{"compound": "AgCSO3F3", "space_group": "R-3", "method": "r²SCAN+rVV10", "hole effective mass m_h* in the (001) plane [m0]": 1.9}
{"compound": "Sc2ZnF8", "space_group": "#12", "method": "r2SCAN meta-GGA", "m_h* at 25° from [101] [m0]": 3.3, "m*_h,b [m0]": 8.9, "m_h* at 6° from [10−1] [m0]": 9.8}
{"compound": "RhCo2CsCl8", "space_group": "#148", "method": "r²SCAN+U+rVV10", "hole effective mass m_h* in the (001) plane [m0]": 4.8, "hole mass parallel to the c-axis [m0]": 9.4}
{"compound": "NbNaO3", "space_group": "#26", "method": "r2SCAN meta-GGA", "hole effective mass along the a axis [m0]": 2.5, "m*_h,b [m0]": 4.5, "hole mass parallel to the c-axis [m0]": 4.8}
{"compound": "Ni4SrP6", "space_group": "#15", "method": "r2SCAN meta-GGA", "m*_h,b [m0]": 0.48, "hole band mass in a direction inclined at 24° to [100] [m0]": 0.63, "m_h* at 12° from [101] [m0]": 0.89}
{"compound": "PdTlKBr4", "space_group": "#47", "method": "r²SCAN+rVV10", "hole effective mass along the a axis [m0]": 1.3, "m*_h,b [m0]": 2.0, "hole mass parallel to the c-axis [m0]": 2.8}
{"compound": "PbSCl", "space_group": "#12", "method": "r²SCAN+rVV10", "hole effective mass at 2° from the normal to the bc plane [m0]": 0.42, "m*_h,b [m0]": 1.2, "hole effective mass at 2 degrees from the crystallographic c direction [m0]": 1.4}
{"compound": "SnLiK2F6", "space_group": "#166", "method": "r2SCAN meta-GGA", "hole effective mass m_h* in the (001) plane [m0]": 13}
{"compound": "NpBa2S6", "space_group": "#137", "method": "r²SCAN+rVV10", "hole effective mass m_h* in the (001) plane [m0]": 1.4, "hole mass parallel to the c-axis [m0]": 6.8}
{"compound": "ScSrKBr6", "space_group": "#163", "method": "r²SCAN+rVV10", "hole effective mass m_h* in the (001) plane [m0]": 14, "hole mass parallel to the c-axis [m0]": 1.5}
{"compound": "C10H24GaN3", "space_group": "#2", "method": "r²SCAN+rVV10", "m_h* at 14° from [01−1] [m0]": 7.1, "m_h* at 23° from [1−10] [m0]": 31}
{"compound": "Cs2GeS3", "space_group": "#12", "method": "r²SCAN+rVV10", "m*_h,b [m0]": 2.5, "hole band mass in a direction inclined at 19° to [100] [m0]": 4.2, "valence-band hole effective mass at an angle of 19° to the reciprocal axis c* [m0]": 5.2}
{"compound": "PtKPS4", "space_group": "#140", "method": "r²SCAN+rVV10", "hole effective mass m_h* in the (001) plane [m0]": 3.8, "hole mass parallel to the c-axis [m0]": 0.95}
{"compound": "KNiFe(PO4)2", "space_group": "P21/c", "method": "r²SCAN+U", "hole effective mass along the a axis [m0]": 3.0, "m*_h,b [m0]": 15, "hole effective mass perpendicular to the ab plane [m0]": 39}
{"compound": "Bi2Ba2O5", "space_group": "#14", "method": "r2SCAN meta-GGA", "m*_h,b [m0]": 1.4, "hole band mass in a direction inclined at 14° to [100] [m0]": 1.7, "valence-band hole effective mass at an angle of 14° to the reciprocal axis c* [m0]": 2.2}
{"compound": "OsPbBr6", "space_group": "#15", "method": "r²SCAN+rVV10", "hole effective mass at 6 degrees from the crystallographic c direction [m0]": 3.0, "m*_h,b [m0]": 8.0, "hole effective mass at 6° from the normal to the bc plane [m0]": 14}